DFT results

AuCuAl4 in Cmme, (110) surface, 8.8 Å film by DFT-LDA (remark: doubtful: it includes the strain energy of another functional's geometry) -> surface energy 1.09 J/m²
TaPtSe₄ (tantalum platinum selenide) in P3̄m1, iron-on-platinum substitution (FePt), sublattice concentration 1/4 by rev-vdW-DF2 -> substitutional energy 0.24 eV
(100)-oriented intermetallic AgCuIn₄ surface in I422, 10.3 Å slab by r2SCAN meta-GGA (remark: doubtful: it includes the strain energy of another functional's geometry) -> surface energy 0.58 J/m²
willemite-II Si₃N₄, gallium-on-silicon substitution (GaSi), sublattice concentration 1/12 by HSE03 -> computed largest gap near EF 4.837 eV, computed HOMO-LUMO gap 0.000 eV, total spin magnetic moment of the cell 0.991 μ_B, largest local magnetic moment (spin contribution) 0.082 μ_B; vs experimental value: undoped Si3N4 (amorphous): band gap 5.0 eV (stoichiometric)
WS₂ (tungsten sulfide) in P6₃/mmc, 2D sheet, 1 ML by LDA (VWN) (remark: doubtful: it includes the strain energy of another functional's geometry) -> cleaving energy 0.22 J/m²
Al₆As₅Sb in P3m1 by MACE-MPA-0 (machine-learned potential) -> formation energy per atom -0.42 eV per atom
(100)-oriented intermetallic Mo₂Ga₅ surface in P4/mbm, 4.6 Å slab by DFT (PBEsol) -> electron work function 4.35 eV
BaSi2 in P6/mmm by DFT (PBEsol) -> electronic density of states near the Fermi level (within about 0.2 eV) 0.582 states/eV per atom
Gd₄LuSc₃O₁₂ (gadolinium lutetium scandium oxide) in P1̄ by HSE06 hybrid DFT -> total magnetic moment per atom 1.40 μB/atom
NaLiTaNbO₆ in R3, neutral missing niobium atom (VNb), 40-atom simulation cell by DFT (PBE) -> average nearest-neighbor outward relaxation at the defect site 0.222 Å, largest displacement of a host atom 0.539 Å
GeSb₂Se₂Te₂, phosphorus-on-tellurium substitution (PTe) (3-fold site) in a sheet, sublattice concentration 1/8 by DFT (PBEsol) (remark: doubtful: the moment doesn't fit the electron count, so bands are partly filled on this k-mesh) -> total spin magnetic moment of the cell 0.778 μ_B, largest local magnetic moment (spin contribution) 0.091 μ_B
(110)-oriented L10 PtZn surface, 14.2 Å slab by revPBE (remark: doubtful: it includes the strain energy of another functional's geometry) -> surface energy 1.49 J/m²
PbTiO₃ (lead titanium oxide) in Cmm2, indium-on-titanium substitution (InTi), 16.7% In doping, -0.5% biaxial strain in the (110) plane by DFT (PBEsol) -> a 5.453 Å, unit cell dimension b 5.570 Å, lattice parameter c 4.172 Å, average distance from the impurity site to the 5 nearest atoms 2.101 Å, change in cell volume per atom 1.357 %
(100)-oriented intermetallic AgCuAl surface in C2/m, 6.6 Å slab by DFT (PBEsol) -> electronic density of states near the Fermi level (within about 0.2 eV) 0.309 states/eV per atom
rutile VO₂ in P4₂/mnm by DFT (PBE) -> electronic density of states near the Fermi level (within about 0.4 eV) 0.544 states/eV per atom, spin polarisation near the Fermi level 85.46 %, largest local magnetic moment (spin contribution) 1.050 μ_B
ScAlSe₃ (scandium aluminum selenide) in P3m1, 2D sheet, 1 ML by r²SCAN+D3(BJ) (remark: doubtful) -> E_vac − E_CBM 3.00 eV